Simulation summary

orthorhombic In₆P₄SbAs (space group C222) | GFN1-xTB (tight binding) | mean atomic volume: 27.9 Å³ per atom
orthorhombic BaZnGa (space group Pnma) | PET-MAD-S 1.6 (machine-learned potential) | mean atomic volume: 25.5 Å³ per atom
orthorhombic Bi₃SbS₆ (space group Cmc2₁) | PET-MAD-S 1.6 (machine-learned potential) | mean atomic volume: 27.3 Å³ per atom
tetragonal Zr₂TiPd₅ (space group I4/mmm) | PBEsol | mean atomic volume: 16.4 Å³ per atom
tetragonal Hf₃B₂ (space group P4/mbm) | HSE06 | mean atomic volume: 14.7 Å³ per atom
triclinic Mg₄ZnSTe₄ (space group P1) | r2SCAN | mean atomic volume: 30.2 Å³ per atom
monoclinic MgCu₂SiTe₃S (space group Pc) | r2SCAN | mean atomic volume: 25.2 Å³ per atom
tetragonal ZrTa₄C₅ (space group I4/mmm) | r2SCAN | mean atomic volume: 11.4 Å³ per atom
monoclinic Ba₂SrB₂O₆ (space group C2/m) | PBEsol | mean atomic volume: 14.4 Å³ per atom
monoclinic Mo₂HfTaC₂N₂ (space group C2/m) | r2SCAN | mean atomic volume: 10.9 Å³ per atom
Mg3CdHgSeTe4 (space group Cm) | r2SCAN | mean atomic volume: 33.0 Å³ per atom
triclinic Cd₃HgMg₂O₆ (space group P1) | MACE-MPA-0 (machine-learned potential) | mean atomic volume: 15.4 Å³ per atom
monoclinic Ag₂AlBS₄ (space group C2) | HSE06 | mean atomic volume: 18.7 Å³ per atom
orthorhombic MgZnCd₂O₄ (space group Pmmm) | PBEsol | mean atomic volume: 11.6 Å³ per atom
monoclinic KRb₅Br₆ (space group Cm) | HSE06 | mean atomic volume: 41.5 Å³ per atom
orthorhombic Ba₆Au₃Sb₂As (space group Immm) | PET-OMat-S (machine-learned potential) | mean atomic volume: 35.0 Å³ per atom